Compound, System, Functional, Remark, Lower bound on log10(r_uptake on Mo(110) / r_uptake on Si3N4) at 400 °C, Lower bound on log10(r_uptake on Mo(110) / r_uptake on Si3N4) at 550 °C, Upper limit of log10 of the uptake rate on Mo(110) over that on Si3N4 at 400 °C, Upper limit of log10 of the uptake rate on Mo(110) over that on Si3N4 at 550 °C
bare Mo(110) surface versus an amorphous Si3N4 surface with 4.3 NH2 per nm² and 4.3 NH per nm², "initial uptake of MoCl5 after the inhibitor benzenethiol (100 Pa; a full layer wherever it stays), precursor gas at 10 Pa", transition-state theory on optB88-vdW//r2SCAN+rVV10 (no better than guessing on published processes), "r2SCAN+rVV10 missed its lab check on sticking probabilities; first steps on ideal surfaces, not a film's selectivity; one patch of a glass that a learned potential made; the limits are for a further step that takes 1 s or no time; the slab has a lower form; this approach missed its lab check on selectivity; uptake on Mo(110) may be too high; uptake on Si3N4 may be too high", 10.4, 9.6, 20.4, 17.7